Simulation summary

According to r²SCAN+rVV10, the reaction Ge-O-H* + SiMe3(NMe2) → Ge-O-SiMe3* + HNMe2 (next cycle's ligand exchange; following O-H* + GeCl4 → O-GeCl3* + HCl and then O-GeCl3* + H2O → O-GeCl2(OH)* + HCl and then O-GeCl2(OH)* + H2O → O-GeCl(OH)2* + HCl and then O-GeCl(OH)2* + H2O → O-Ge(OH)3* + HCl; the grafted Ge is bonded to one O of the surface) on SiO<sub>2</sub>(101) (α-cristobalite, 4.9 single silanols/nm²) (A<sub>cell</sub> = 1.63 nm²) has a highest occupied level of the slab (after the step, with any gaseous product gone, relative to vacuum) of -7.35 eV, a lowest unoccupied level of the slab (after the step, with any gaseous product gone, relative to vacuum) of -1.79 eV and a change in the cell's outward dipole (after the step, with any gaseous product gone, from the surface before the step) of -0.14 e Å.
At the r²SCAN+rVV10 level, the etch step (*N)2SiF2 + CH3F(g) → (*N)SiF3 + *N(CH3) (CH3F breaking the Si-N back bond; once the site has reacted with 1 HF; the site also has a dative bond to *NH2) on β-Si<sub>3</sub>N<sub>4</sub>(0001) with 6.0 × 10¹⁴ F/cm² and 6.0 × 10¹⁴ NH/cm² (A<sub>cell</sub> = 1.50 nm²) (remark: one edge is a state of the slab's back) shows a highest occupied level of the slab (before the step, relative to vacuum) of -6.47 eV and a lowest unoccupied level of the slab (before the step, relative to vacuum) of -1.86 eV.
At the r²SCAN+rVV10 level, the etch step (*Si)(*SiH)SiI2 → the surface without it + SiI2(g) (SiI2 leaving; once the site has reacted with 1 HI) on Si(110):H (1 H per top Si) (A<sub>cell</sub> = 1.25 nm²) (remark: its k-points omit Γ, so the gap may be too wide) shows a highest occupied level of the slab (before the step, relative to vacuum) of -5.56 eV, a lowest unoccupied level of the slab (before the step, relative to vacuum) of -3.80 eV and a highest occupied level of the slab (after the step, with any gaseous product gone, relative to vacuum) of -5.33 eV.
At the r²SCAN+rVV10 level, the etch step (*Ge)(*GeH)2Ge(OH) + H2O(g) → (*Ge)(*GeH)Ge(OH)2 + *GeH2 (H2O breaking the Ge-Ge chain bond) on Ge(110):H (1 H per top Ge) (A<sub>cell</sub> = 1.36 nm²) (remark: its k-points omit Γ, so the gap may be too wide) shows a highest occupied level of the slab (before the step, relative to vacuum) of -5.13 eV and a lowest unoccupied level of the slab (before the step, relative to vacuum) of -3.00 eV.
At the r²SCAN+rVV10 level, the reaction SnCl2(g) → SnCl2* (addition to dangling bonds; the Sn atom bridges the two sites) at the two atoms of one dimer (bare Ge and bare Ge) on otherwise Cl-terminated Si(001)-(2×1) (A<sub>cell</sub> = 2.36 nm²) (remark: its k-points omit Γ, so the gap may be too wide) shows a highest occupied level of the slab (before the step, relative to vacuum) of -6.19 eV and a lowest unoccupied level of the slab (before the step, relative to vacuum) of -4.97 eV.